Crystal; Case; Functional; Remark; Mean harmonic wavenumber weighted by IR intensity [1/cm]
β-Si3N4(0001) with 6.0 NH2 and 6.0 NH per nm²; band of the antisymmetric C-H stretch of CH3 bonded to C (4 modes per cell) at the reacting site after the step N-H* + Hf(MeCp)2Me(OMe) → N-Hf(MeCp)2(OMe)* + CH4, 1.5 nm² cell; rev-vdW-DF2; "such values missed their lab check in r2SCAN+rVV10; the product may have lower forms"; 3002